Simulation summary

crystal & symmetry & case & theory & remark & result \\
\hline
R3m InGaZnO4 with Zr substituted for 4% of the Zn atoms (4.9×10²⁰ cm⁻³) & - & layered Ga/Zn ordering, periodically repeated neutral impurities, r2SCAN lattice of the pure host crystal, spin-orbit coupling not included & r2SCAN & not checked against measurements & Fermi-surface band velocity as a fraction of the undoped band's, corrected for folding by the dopant superlattice 1; Bloch character of the unfolded band at the Fermi energy 98 %; Zr character of the band at the Fermi surface 0.2 %; host band weight on the substitution site before doping (at the Fermi surface) 0.3 % \\
α-cristobalite SiO2(101) with 4.9 single silanols per nm² & - & C atom (in C12H15HfO; bonded to H, 2 C and Hf; one of 8 alike) of the adsorbed product of the step O-Hf(MeCp)2(OMe)* + H2O + H2O → O-Hf(MeCp)2(OH)* + MeOH + H2O (earlier: Hf(MeCp)2Me(OMe) binds at O-H and loses Me as CH4), coverage 0.61 per nm² & PBEsol ΔSCF on r²SCAN+rVV10 geometries & not checked against measurements; the product may have lower forms & core-level C 1s binding-energy shift (relative to C bonded to H, 2 C and Hf in gaseous Hf(MeCp)2Me(OMe), a mean over 4 such atoms) 0.42 eV \\
carbon vacancy near the interface of SiO2 with the two polar faces of 4H-SiC in model 3 & - & 1.2 Å into the 4H-SiC from interface 1, the Si face, (0001), of 4H-SiC against SiO2, at a site bonded to 4 Si, Fermi level at the VBM of 4H-SiC, against graphite & HISS & one site in one model; not checked against measurements & formation energy of the defect with charge q = 0 4.70 eV; formation energy of the defect with charge q = -1 7.91 eV \\
aqueous-phase Si–O bond breaking by HF2⁻ in the Si(OH)3-OC(O)CH3 cluster modelling deposited SiO2 & - & plus 3 explicit H2O, etchant conc. 1 M, proceeding associatively & ωB97M-V/SMD//B3LYP-D4 & this method missed its lab check & free energy of the pre-reaction complex with respect to the isolated reactants at 25 °C 8.0 kJ mol⁻¹; Gibbs free energy of the first transition state (Si-F bond formation and H transfer) relative to the separated reactants at 25 °C 23.9 kJ mol⁻¹; ΔG of the adduct intermediate with respect to the separate reactants at 25 °C -1.8 kJ mol⁻¹; ΔG_TS2 (Si-O breaking + H transfer, T = 25 °C, relative to the free reactants) 7.3 kJ mol⁻¹; relative Gibbs energy of the post-reaction complex (25 °C, separated reactants as zero) -14.7 kJ mol⁻¹ \\
RuTi & #221 & Sc diffusion via vacancies, from Sc_Ru plus V_Ru, ground-state pair has Sc moved to the Ti sublattice, rich-limit chemical potentials from the elements or vanishing vacancy formation energy, competing compounds neglected & RPBE on r²SCAN geometries & the same calculation in r2SCAN missed its lab check; a structure wasn't relaxed in its final electronic state; may not be converged with the cell's size; an upper bound; diffusion in real samples may be far faster & diffusion activation energy at the equilibrium vacancy concentration under Ru-rich conditions 6.08 eV; diffusion activation energy at the equilibrium vacancy concentration under Ti-rich conditions 4.60 eV \\
ordered Mg0.25Zn0.75Se & #215 & Ti_i, atomically ordered alloy & HSE06 & a lower state may be missing; less sure for a partly filled d or f shell; the host's gap may be too narrow; this method missed its lab check & trap level Et − Ev (2+/+) 1.76 eV; trap depth Ec − Et (2+/+) 0.88 eV \\
one excess Be atom in methyl-terminated silicate glass (SiCOH) having 2 methyl groups per 3 Si atoms & - & charge q = 0, average of all cells & r2SCAN & not checked against measurements; the glass is a bond-switching model; charge or spin leaves the guest in some cells; a lower path may be missing & migration barrier over 10 Å from the lowest-energy site 3.36 eV \\
IrAl & Pm-3m & interstitial Ar, most stable site, Ar next to 4 Al and 2 Ir & r2SCAN & the real crystal is probably full of vacancies, unlike this ideal one & shortest argon-aluminum distance 2.14 angstrom; shortest argon-iridium distance 2.21 angstrom; d(Ar–nearest ideal Ir site) 1.67 angstrom \\
a single Re adatom on Cu(110) & - & - & RPBE & the same calculation in r2SCAN+rVV10 missed its lab check on metal adatoms; the adatom is metastable, as it's lower once it enters or rearranges the surface; functionals disagree on its spin & energy change on adsorbing an isolated atom on the surface (negative if bound) -3.166 eV \\
shorted metal-ferroelectric-metal structure of Pca2_1 Hf0.5Zr0.5O2(001) with Mo(110) as top and bottom electrodes & - & t = 8 cation layers, cation-ordered, Mo (bcc) strained to lattice-match the film, abrupt monodomain model, P = 0 for cubic fluorite, upper interface with Sc on every outermost cation site and 1/2 V_O per site, P down (away from the upper interface) & TASK on r²SCAN+rVV10 geometries & not checked against measurements & through-thickness electric field in the film (positive along P, negative against it) -6.2 MV/cm \\
bare Ir(111) & - & surface Ir atom (bonded to 9 Ir, and to Cl of the adsorbate; 0.1 Å above the adsorbate-free surface's top heavy atom; one of 2 alike) beside intact adsorbed WOCl4, coverage 0.98 per nm² & r²SCAN+rVV10 & partly dissociated, with a bond stretched by over 18%; at best metastable, as a reacted form is lower & minimum bond distance r_min(Ir–Ir) 2.68 angstrom; upper end of the Ir–Ir bond-length range 2.79 angstrom; Ir–Cl bond length to the adsorbate 2.40 angstrom \\
N_O near the Al2O3/GaN(0001) interface & - & 4.7 Å deep in a-Al2O3 on Ga-face GaN (0001), interface 1, 3 Al neighbours & HSE06 & one site in one model; this method missed its lab check; includes rebonding & vertical transition level relative to the valence band maximum of GaN, q = 0 → -1 2.67 eV; structural relaxation energy after vertical charging, q = 0 to q = -1 1.63 eV; offset ΔQ of the potential energy minima in the configuration coordinate diagram, 0/-1 9.1 amu^½ Å \\
amorphous phase of MgAl2O4 & - & one H2 molecule, energetically preferred site in one glass model, centered 2.34 Å from the nearest atom of the unperturbed network, closest approach H–O at 2.23 Å & rev-vdW-DF2 on r²SCAN+rVV10 geometries & not checked against measurements; a learned potential made the glass & dissolution energy (referenced to the free gas, negative if favorable) -0.03 eV \\
bare Re(0001) surface & - & ordered monolayer of the amine C12H27N (R-NH2 → RNH2*, R = dodecyl), coverage 5.08 molecules nm⁻², 1 per surface cell & rev-vdW-DF2 & this kind of calculation missed its lab check; such changes were mostly too negative & ΔΦ -3.05 eV \\
gas-phase ligand exchange Sc(MeCp)3 + Al(CH3)3 → Sc(MeCp)2(CH3) + Al(MeCp)(CH3)2 & - & - & PW6B95-D3(BJ)//ωB97X-D3(BJ) & not checked against measurements & TS enthalpy at 298 K relative to separated reactants (singlet pathway, step 1 of 2) -10.6 kJ mol⁻¹ \\
bare CoSi2(111), ending in a Si-Co-Si trilayer & - & ordered monolayer of the phosphonic acid C18H39O3P (R-PO(OH)2 → RPO3H* + ½ H2, R = octadecyl) & r²SCAN+rVV10 on rev-vdW-DF2 geometries & not checked against measurements; a small difference, which magnifies errors; at one density or more, a proton has passed between the heads, so the equation gives their average form; at one density or more, includes a rearrangement of the surface & differential reaction energy per molecule from 3.28 to 4.10 molecules/nm² (negative = favorable) -5.2 eV \\
gaseous N2O & - & name: nitrous oxide & binary-encounter-Bethe (BEB) theory on G0W0 levels//ωB97X-D3(BJ) & not checked against measurements & peak position of the electron-impact ionization cross section 99 eV \\
a-InGaZnO (In:Ga:Zn = 3:2:1) & - & Ga atom (bonded to 5 O; 2.69 Å from the defect) at interstitial H (charge +1; as a hydroxyl; nearest metals Ga at 2.4 Å, In at 2.6 Å, Ga at 2.7 Å, Ga at 2.7 Å and In at 3.2 Å) & r2SCAN & such values missed their lab check; a learned potential made the glass & ⁷¹Ga quadrupole coupling constant (C_Q) 16.6 MHz; η (EFG) 0.69 \\
monoclinic HfO2 & - & Y_Hf-Cu_i associate, charge -1, spin 1/2, about C1 symmetry, nucleus: Y with 7 O at 2.17 to 2.33 Å, part of the defect, 3.39 Å from the atom with the most spin & PBEsol on HSE06 geometries & this charge is never the stable one & Voronoi spin population of the atom 0.000 electrons \\
N on Si's site near the interface of pseudomorphic Si0.75Ge0.25 on Si(001) & - & 3.1 Å into the Si0.75Ge0.25 from interface 1, at a site bonded to 4 Si & r2SCAN & one site in one model; the same calculation in HSE06 missed its lab check & effective correlation energy U_eff at charge state 0 0.54 eV \\
hafnon (HfO4Si) & - & Y_Hf-V_O associate, charge 0, spin 1/2, about Cs symmetry, nucleus: Y with 7 O at 2.17 to 2.36 Å, part of the defect, 3.66 Å from the atom with the most spin & r²SCAN on HSE06 geometries & this charge is never the stable one; the isotropic part lacks core polarization & ⁸⁹Y isotropic hyperfine coupling constant -11.2 MHz; ⁸⁹Y dipolar hyperfine coupling constant T (A∥ = A_iso + 2T) -2.83 MHz \\
Al3Ti & #139 & Nb_Ti & optB86b-vdW on r²SCAN geometries & not checked against measurements & solution energy of Nb relative to bulk Nb and bulk Ti -0.08 eV \\
V2AlC & P63/mmc & Os on V's site & r2SCAN & - & Os magnetic moment 0 μB; V_rel 1.2 Å³; shortest osmium-carbon distance 2.09 angstrom; shortest osmium-aluminum distance 2.65 angstrom \\
GaN & - & O_N-H_i associate, spin-polarized, total moment 0 μB at charge state +2 and 1 μB at charge state +1, not the lowest-energy structure but a metastable one at charge state +2 & DD-r²SCAN & one charge is never the lowest (negative U); the pair isn't bound at some charges & trap level Et − Ev (2+/+) 3.09 eV; trap depth Ec − Et (2+/+) 0.60 eV \\